Simulation summary

With PBE+D3(BJ), we obtain for N substituting for C in Pb2CSe2 (I-4m2) (1 in 5) an energy of substitution of -1.27 eV.